Computed values

| Crystal | Symmetry | Case | Method | Result |
|---|---|---|---|---|
| Pb3C2Ge | No. 186 | - | PET-OMat-S (machine-learned potential) | Hill-averaged shear modulus G_H 19.27 GPa; isotropic Young's modulus in the Voigt–Reuss–Hill (VRH) scheme 51.56 GPa; elastic constant C11 77.17 GPa; elastic constant C12 32.22 GPa; elastic constant C13 45.74 GPa; elastic constant C33 77.21 GPa |
| As4P3Br3 | - | sheet, -1.2% uniaxial strain along a shortest lattice vector | PBE | energy relative to the unstrained structure 1.078 meV/atom; uniaxial stress as force per unit width (positive for tension) -0.595 N/m |
| ordered Mg0.75Zn0.25O | No. 123 | - | rigid-ion Morse (force field) | bulk modulus B_0 173 GPa |
| Cu2FeSnS4 | No. 121 | - | PBE | net magnetic moment μ 0.49 μB/atom |